Calculated properties

With PBEsol, we obtain for the band of the scissor of NH2 bonded to Si (one mode per cell) at the reacting site before the step N-H* + SiMe3(NMe2) → N-SiMe3* + HNMe2 on NH$_{2}$-terminated α-cristobalite SiO$_{2}$(101) (4.9 NH$_{2}$/nm²) (in-plane cell area of 1.6 nm²) (remark: such values missed their lab check in r2SCAN+rVV10; one of several forms of this termination) a harmonic wavenumber of 1502 cm-1. With rev-vdW-DF2, we obtain for the band of the rock of CH2 bonded to C and N (mixed with the rock of CH3 bonded to C; one mode per cell) at the reacting site after the step Si-H* + Hf(NEtMe)4 → Si-NEtMe* + HfH(NEtMe)3 on Si(100)-(2×1), with one H on each dimer atom (1.2 nm² cell) (remark: the product may have lower forms) a harmonic wavenumber of 776 cm-1.